First-principles data

At the DFT (LDA) level, Co2Ga3RuSc3 (P-62m, #189) (remark: doubtful: it includes the strain energy of another functional's geometry) shows a ΔE_f of -0.57 eV/atom.

According to DFT-r2SCAN, AuTi5 (P4/mmm, #123) (remark: doubtful: it includes the strain energy of another functional's geometry) has a ΔE_f of -0.14 eV/atom.

At the rSCAN level, Cs2LiCoC6N6 (Fm-3m) shows a ΔE_f of -0.29 eV/atom.

At the DFT-HSE06 level, Cu2Nb (Immm, #71) shows a ΔE_f of 0.16 eV/atom.

At the TM level, Se2Ti (R-3m, #166) (remark: doubtful: it includes the strain energy of another functional's geometry) shows a ΔE_f of -1.17 eV/atom.

At the DFT-PBEsol level, CoO6PSr2 (Fm-3m, #225) shows a ΔE_f of -2.20 eV/atom.

According to DFT-PBEsol, Cu3InSb2 (Cmcm, #63) has a ΔE_f of -0.02 eV/atom.

According to DFT-HSE06, Al4Au2PdPtSr2 (Amm2, #38) has a ΔE_f of -0.80 eV/atom.